We ran HSE03 on a (10$\bar{1}$0)-oriented film of Sc$_6$MnAs$_2$ (film thickness ~12 Å, plane indexed on the ordered lattice, La replacing the outermost Sc atoms) and found that its net spin moment is 0.12 μB/atom.

When NiAgF$_2$ in R$\bar{3}$m, rhombohedral is calculated with DFT-HSE06, the net spin moment is 0.50 μB/atom.